Calculated properties

crystal  symmetry  system  functional  result
Ir5Ni  P-6m2  -  PET-OMat-S (machine-learned potential)  E_f 0.07 eV/atom
KLaO6Ti2  Amm2  sheared by +3.38% between the [100] and [001] axes  PBEsol+U  conduction-band effective mass 1.06 m0
Ge3Se4Sn  Cm  sheared by +2.25% between the [001] and [010] axes  rev-vdW-DF2  elastic strain energy 1.806 meV per atom; shearing stress 1.010 GPa
AsBiSeTe2  R3m  -  r2SCAN+D3(BJ)  hole effective mass (harmonic mean over directions) 0.262 m0
NbO6Pb2Ti  P4/mmm  10 GPa  PBEsol  cell volume per atom 12.1 Å^3/atom
C2CaHfNi2  P-4m2  under biaxial strain of -2% in the (001) plane  LDA  cell volume per atom 13.2 Å^3/atom
NiPt2Si4Ti  Pm  -  PBE  shortest Ni nearest-neighbour distance 2.363 Å; distance from nickel to the furthest atom in its first coordination sphere 2.912 Å
Sc2AlN3  P-3m1  +1.6% uniaxial strain along [0001]  GW (G₀W₀@PBE)  calculated minimum direct band gap 2.828 eV